When Si5H10N2Te2 (C2/c) (external pressure of 6 GPa) is calculated with HSE06 hybrid DFT, the effective mass of electrons is 0.86 m_e.

When LaGaN2 (P3121) is calculated with DFT (PBEsol), the effective mass of electrons is 0.92 m_e.

We ran r²SCAN+rVV10 on an ultrathin sheet of ordered MoS1.5Te0.5 and found that its effective mass of electrons is 0.56 m_e.

When alpha-PbO2-type tin dioxide (Pbcn) is calculated with WC, the effective mass of electrons is 0.17 m_e. When SnO2 (P42/mnm) is measured, the electron mass is 0.3 m_e (density-of-states).

We ran r2SCAN meta-GGA on scheelite-type calcium molybdate (I41/a) and found that its effective mass of electrons is 2.73 m_e.

We ran DFT-LDA on Rb3NbSe3Te (Cmc21) (Cm-ordered, unlike-pair fraction 40%) and found that its effective mass of electrons is 0.98 m_e.

When C6H9N5Pd (P-1) is calculated with TASK (remark: doubtful), the effective mass of electrons is 6.05 m_e.

We ran OFR2 on SrSbAsO6 (P-31m) and found that its effective mass of electrons is 0.50 m_e.